Simulation summary

Y2Ni2Al (space group Immm) by r2SCAN => computed band gap 0.00 eV
YAlGeO5 (space group Pbam) by r2SCAN => density 5.27 g/cm³, energy above competing phases -19 meV/atom, cohesive energy 6.24 eV/atom